First-principles data

Calculations on glassy Hf$_{0.63}$Zr$_{0.37}$O$_{x}$N$_{y}$ (N/(N+O) = 0.3) with r²SCAN (remark: a learned potential made the glass) yield a static dielectric constant of 23.1.